First-principles data

DFT (PBEsol) gives the NbOI2-type NbOCl2 monolayer (at -2% strain along the halogen-bridged axis with the other axis held, uniform polarization reversal at fixed lattice) (remark: not checked against measurements) a switching barrier of 21.57 meV per 8-atom cell.